Computed values

According to r2SCAN, VNiCu in Imm2 (+3% uniaxial strain along [001], other dimensions held) (remark: doubtful: it includes the strain energy of another functional's geometry) has an energy relative to the unstrained cell of 7.015 meV/atom.